rev-vdW-DF2 run on HCO adsorbed on Ru(0001) precovered with 1.9 (EtCp) per nm², 1.59 nm² cell (remark: this method missed its lab check on clean surfaces; an adsorbed state may be short-lived; the clean surface's cell may differ in width) finished: change in E_ads with respect to the pristine surface (positive = less strongly bound) = 0.12 eV
optB88-vdW//rev-vdW-DF2 run on Sc(C2H4)Cp2 adsorbed on Al/Sc-terminated Al3Sc(111) (remark: the same calculation in rev-vdW-DF2 missed its lab check) finished: formation energy, ΔE_form, using solid Sc, CH₄ gas and H₂ gas as references = 9.56 eV
DFT-r2SCAN run on amorphous In-Ga-Zn oxide (In:Ga:Zn = 1:1:2), O atom (bonded to 1 In, 1 Ga and 2 Zn; 3.80 Å from the defect) at an O vacancy holding one H (charge -1; as H on metal; the missing O was bonded to 1 Ga and 2 Zn; nearest metals Zn at 1.6 Å, Zn at 1.9 Å, Ga at 2.0 Å, Zn at 2.9 Å and Ga at 3.3 Å) (remark: not checked against measurements; a learned potential made the glass; it may ionize in a larger cell; metals trap two of the electrons, and in HSE06 such forms are almost never as stable as charge +1; without the cell's charged background, about 0.2 eV higher per unit of positive charge; with the core hole its sign may differ) finished: O 1s XPS binding energy shift (initial-state approximation) referenced to the mean of all O sites in the defect-free film = 0.23 eV, O 1s binding energy shift without final-state effects, relative to the same atom in the absence of the defect = 0.01 eV
DFT-HSE06 run on α-GaN, Ti replacing Ga (TiGa), charge 0, spin 1/2, about Cs symmetry finished: net unpaired spin on all gallium atoms combined = 0.05 electrons, net unpaired spin on all nitrogen atoms combined = 0.06 electrons, net unpaired spin on all titanium atoms combined = 0.88 electrons
r²SCAN+rVV10//rev-vdW-DF2 run on cyclo[CH₂CH₂CH₂CH₂CH] on the Si termination of PtSi(011) (axis setting b < a < c) (remark: the same calculation in rev-vdW-DF2 missed its lab check) finished: ΔE_form (ref. CH₄(g) and H₂(g)) = 2.87 eV
ωB97M-V/SMD//B3LYP-D4 run on first intermediate in the aqueous cleavage of the Si-N bond of Si(NH2)F2-N(SiH3)2 (a cluster model of silicon nitride) by F⁻, 3 further explicit waters, etchant at 1 mol/L, associative path; at this point: adduct finished: WBI(Si–N_leaving) = 0.70, IAO partial charge of the central Si = 1.91 e, IAO-derived partial atomic charge on the N being displaced = -1.33 e
RPBE run on tetragonal Al₃Ti (I4/mmm, #139), Co replacing Ti (CoTi), D022 structure (remark: it's magnetic in only some functionals) finished: μ_Co of the defect atom (local, > 0 if aligned with the cell moment) = 0.68 Bohr magnetons
transition-state theory on HSE06-D3(BJ)//r²SCAN+rVV10 run on methylated amorphous SiO2 (a model of SiOCH), with 2.8 Si-CH3 and 1.4 OH per nm², dicarbonyl(methylcyclopentadienyl)(nitrosyl)molybdenum adsorbed, 1.45 nm² cell (remark: not checked against measurements; one patch of a glass that a learned potential made; the slab may have a lower form) finished: E_a(molecular desorption, 250 °C) in the Arrhenius rate law = 0.81 eV, log10 k_des (k_des in s⁻¹) for desorption of the intact molecule at 150 °C = 8.9, log10 k_des (k_des in s⁻¹) for desorption of the intact molecule at 250 °C = 10.7, log10 k_des (k_des in s⁻¹) for desorption of the intact molecule at 350 °C = 12.0, log10 k_des (k_des in s⁻¹) for desorption of the intact molecule at 450 °C = 12.9
r²SCAN+rVV10 run on bare Si(100), with buckled dimers (p(2×2)), reaction AlMe3 → AlMe2* + Me* (dissociative adsorption), 1.18 nm² cell (remark: this method missed its lab check on barriers; no saddle was found) finished: activation barrier (from the start of the path) = 0.00 eV
PBEsol on HSE06 geometries run on cubic GaP, P vacancy (VP), charge +2, spin 1/2, about C3v symmetry, nucleus: Ga with 4 P at 2.35 to 2.39 Å, 3.66 Å from the atom with the most spin, mean of 3 alike (remark: this charge is never the stable one) finished: integrated spin magnetization in the atom's Voronoi volume = 0.006 electrons
HSE06 (relaxed in HSE06) run on interstitial O₂ molecule in 10:1:1 amorphous In-Ga-Zn oxide (ratio In:Ga:Zn), at a site beside a void where it rests at charge 0 as a triplet O2 molecule, with O bonded to no metal, and O bonded to In at 2.43 Å (remark: a learned potential made the glass; not checked against measurements, and a related check on crystals missed; one site in one model) finished: effective correlation energy U_eff = 0.33 eV
harmonic transition-state theory on optB88-vdW//rev-vdW-DF2 run on dissociation of Ni(CH₃N(CH₃)CH₂C(CH₃)O)* into Ni* and CH₃N(CH₃)CH₂C(CH₃)O* on Si-terminated NiSi₂(111) (remark: the same calculation in rev-vdW-DF2 missed its lab check on barriers; the surface itself rearranges; an earlier saddle may be higher) finished: log₁₀ of the forward rate constant k_f (s⁻¹) at 200 °C = 7.4, log₁₀ of the forward rate constant k_f (s⁻¹) at 300 °C = 8.4, log₁₀ of the forward rate constant k_f (s⁻¹) at 400 °C = 9.1, log10 of the reverse reaction rate per site in s⁻¹ at unit coverages and 300 °C = 9.6
CCSD(T)//PBE0-D3(BJ) run on the gas-phase reaction BCl2(dmp) → BCl2 + dmp, dmp: 3-dimethylaminopropyl (remark: not checked against measurements) finished: bond dissociation enthalpy, ΔH_298 = 534.1 kJ mol⁻¹
r²SCAN-D4//PBE0-D3(BJ) run on gas-phase reaction AlEt3 + H2S → AlEt2(SH) + C2H6 (remark: not checked against measurements) finished: ΔH_298K for the reaction = -137.4 kJ mol⁻¹
ωB97M-V/SMD//B3LYP-D4 with no outer waters run on [Fe(C₄H₄O₅)(H₂O)₄]+ in aqueous media, octahedral, sextet, ligand bound by 1 alcohol O and 1 carboxyl O, protonated at carboxyl O; ligand, in any protonation state: L-malate finished: energy of the highest occupied molecular orbital = -9.813 eV, E_LUMO (possibly a diffuse state) = -1.133 eV, solvation energy ΔE_solv in implicit solvent = -420.5 kJ mol⁻¹, molecular dipole moment referenced to the center of mass = 20.21 D
LAK on r²SCAN geometries run on amorphous In-Ga-Zn oxide (In:Ga:Zn = 3:1:2), Zn atom (bonded to 4 O at 1.96 to 2.02 Å), defect-free, quenched sample 1 (remark: such values missed their lab check; a learned potential made the glass) finished: electric quadrupole interaction constant C_Q(⁶⁷Zn) = -7.9 MHz
PBEsol on HSE06 geometries run on alpha-Ge, complex of a monovacancy and F at an interstitial site (V_Ge–Fᵢ), at the measured lattice, charge -2, spin 1/2, about C1 symmetry, nucleus: Ge with 4 Ge at 2.46 to 2.49 Å, 4.26 Å from the atom with the most spin (remark: probably depends on the cell's size; sensitive to the k-mesh) finished: integrated spin magnetization in the atom's Voronoi volume = 0.030 electrons
harmonic transition-state theory on optB88-vdW//rev-vdW-DF2 run on SiO* → O* + Si* on the Si-terminated (101̄2) surface of TaSi₂ (remark: the same calculation in rev-vdW-DF2 missed its lab check on barriers) finished: log₁₀ of the forward rate constant k_f (s⁻¹) at 200 °C = 8.8, log₁₀ of the forward rate constant k_f (s⁻¹) at 300 °C = 9.5, log₁₀ of the forward rate constant k_f (s⁻¹) at 400 °C = 10.0, reactive sticking coefficient at 300 °C (log10) = 0.0
r²SCAN+rVV10 run on 6-atom Mo cluster on bare C54-TiSi2(001), lowest flat-lying form (remark: the program warned about an electronic state; the thin slab distorts; the surface is metastable, as it has a lower form) finished: minimum Mo-Mo interatomic distance in the cluster = 2.37 Å, shortest adsorbate–Si(surface) distance = 2.41 Å, Bader net charge on the supported cluster (positive = electron-deficient) = -0.67 e, net Hirshfeld spin moment of the cluster = 0.1 Bohr magnetons, metal–support adhesion energy of the whole cluster, with the free cluster held in its adsorbed shape (positive if bound) = 16.22 eV
ωB97X-D3(BJ) run on the gas-phase protolysis Al(CH3)3 + CH3OH → Al(CH3O)(CH3)2 + CH4 finished: S(products) − S(reactants) at 298 K and 1 bar = -19.8 J/(mol K), ΔZPE_rxn = 1.9 kJ mol⁻¹
RPBE run on Si substituting for Al at the coincidence interface of NiAl(110) with Si-terminated 3C-SiC(111), one solute atom per 1.16 nm², matched at 10:14 surface cells, rotated by 10.9°, SiC strained by 1.4% and -0.6% (remark: the same calculation in r2SCAN missed its lab check; an idealized interface, with no sites tried inside the SiC) finished: free-surface minus interface segregation energy per solute atom (Rice-Wang, negative = embrittling), with the solute on the NiAl fracture surface = 0.15 eV
DFT-PBEsol run on polar orthorhombic (Pca21) HfO2 with N on 1.56% of the anion sites and F on 1.56% of the anion sites, stress-free, Hf32O62NF cell (remark: not checked against measurements) finished: Hill-averaged bulk modulus = 222 GPa, VRH shear modulus = 113 GPa
CCSD(T)//ωB97X-D3(BJ) run on gaseous GaH2I, name: dihydridoiodogallium finished: ionisation energy (vertical) = 9.60 eV
DFT-r2SCAN run on O vacancy with added Cl near the amorphous HfO₂/amorphous In₂O₃ interface, 2.4 Å into the amorphous In2O3 from interface 1 (remark: one site in one model; a lower structure may be missing; includes a wider rearrangement of the stack; not checked against measurements) finished: energy required to remove the Cl atom to a free neutral atom at fixed defect charge +2 = -0.07 eV
ωB97M-V//ωB97X-D3(BJ) run on gaseous C6F5⁻, anion of: pentafluorophenyl radical finished: 2S+1 (ground state) = 1
r²SCAN+rVV10 run on non-crystalline SiOCN with 11 atom % H (represented by Si₄₀O₄₀N₁₈C₁₀H₁₄), reaction Si-C + H2 → Si-H + H-C of one molecule with one Si-C bond, lowest found in a search over such bonds (remark: barely checked against measurements; the glass is a bond-switching model; probably about 0.2 eV too low, to judge by coupled cluster on molecules) finished: TS energy (relative to the isolated molecule and bare glass) = 1.67 eV
r²SCAN+rVV10 run on freestanding HfO₂ membrane with (101) faces and 5 cation layers, derived from the tetragonal P42/nmc polymorph, indexed on a 3.6 × 3.6 × 5.2 Å cell, at +1.5% biaxial strain, bare (remark: not checked against measurements; it may have no barrier to the lower form; only metastable) finished: effective coordination number in cation layer 1 from the surface, averaged over both faces = 5.6, effective coordination number in cation layer 2 from the surface, averaged over both faces = 6.6, effective coordination number in cation layer 3 from the surface, averaged over both faces = 6.6
ωB97M-V//ωB97X-D3(BJ) run on gas-phase dissociation BCl(NEtMe)⁺ → BCl⁺ + NEtMe (remark: not checked against measurements) finished: D(0 K) = 7.34 eV
harmonic transition-state theory on RPBE//rev-vdW-DF2 run on O loss from CO₂* to give CO* and O* on the Si-terminated (112) facet of tetragonal-phase MoSi₂ already covered by 12.1 O adatoms per nm², 1.24 nm² cell (remark: the surface itself rearranges; the layer rearranges into a higher form than its reference, and a lower one may exist; the layer has a lower arrangement that the search missed; the barrier may be too high, as the path starts above the reactants' lowest state; may include a further rebuilding of the surface) finished: log10 of the reverse reaction rate per site in s⁻¹ at unit coverages and 300 °C = 3.7
DFT-r2SCAN run on LaAg2Si2 (I4/mmm), r2SCAN structure finished: ⟨v_F⟩ = 7.81 ×10⁵ m/s
HSE06 on r²SCAN geometries run on amorphous In-Ga-Zn oxide (In:Ga:Zn = 5:1:6), H atom (neighbours Ga at 1.83 Å (which has 4 O), In at 1.87 Å (4 O), Zn at 2.03 Å (4 O); nearest O at 2.40 and 2.62 Å) at an O vacancy holding one H (charge +1; as H on metal; the missing O was bonded to 1 In, 1 Ga and 2 Zn; nearest metals Ga at 1.8 Å, Zn at 2.0 Å, In at 2.1 Å, Zn at 2.7 Å and Zn at 3.0 Å) (remark: such values missed their lab check, which had only other elements; a learned potential made the glass) finished: ²H NMR quadrupolar coupling parameter C_Q = 0.052 MHz, asymmetry parameter η of the electric field gradient tensor = 0.55
DFT-r2SCAN run on monoclinic HfO₄Zr (Pc, #7), complex of Mg replacing Hf and N replacing O (MgHf–NO), polar orthorhombic phase, Hf and Zr in alternate (001) planes, charge -1, on the O site with 2 Hf at 2.04 to 2.14 Å and 1 Zr at 2.17 Å (remark: such values missed their lab check, which had only other elements) finished: initial-state Zr 3d core-level binding energy shift relative to the pristine crystal for an atom 2.7 Å from the defect center = -0.31 eV, initial-state Hf 4f core-level binding energy shift relative to the pristine crystal for an atom 2.9 Å from the defect center = -0.32 eV, initial-state Zr 3d core-level binding energy shift relative to the pristine crystal for an atom 3.2 Å from the defect center = -0.32 eV, initial-state Zr 3d core-level binding energy shift relative to the pristine crystal for an atom 4.2 Å from the defect center = -0.24 eV